Computed values

Q: What does vdW-DF3-opt2 give for B4C (boron carbide) in Cm, #8 (remark: in the model cell's axes, which needn't be the real crystal's)?
A: The elastic stiffness constant C11 is 499 GPa, the elastic stiffness constant C12 is 102 GPa, the elastic stiffness constant C13 is 96.4 GPa, the elastic stiffness constant C33 is 553 GPa, the elastic stiffness constant C44 is 202 GPa and the elastic stiffness constant C66 is 184 GPa.

Q: What does DFT-PBE give for cubic silicon hexaboride (remark: from a calculation that gave no moduli)?
A: The elastic stiffness constant C11 is 406 GPa, the elastic stiffness constant C12 is 22.9 GPa, the elastic stiffness constant C13 is 22.9 GPa, the elastic stiffness constant C33 is 406 GPa, the elastic stiffness constant C44 is -10.1 GPa and the elastic stiffness constant C66 is -10.1 GPa.

Task: estimate the DFT-r2SCAN result for inverse spinel nickel ferrite in Imma, #74 (remark: in the model cell's axes, which needn't be the real crystal's).
Answer: elastic stiffness constant C11 314 GPa, elastic stiffness constant C12 132 GPa, elastic stiffness constant C13 150 GPa, elastic stiffness constant C33 273 GPa, elastic stiffness constant C44 79.3 GPa and elastic stiffness constant C66 60.5 GPa